Simulation summary

an intermediate of the gas-phase oxidative addition RhCl3 + GeH4 → RhH(GeH3)Cl3, singlet, with both the old and the new bonds by ωB97X-D3(BJ) => Hirshfeld charge of the first reactant fragment -0.12 e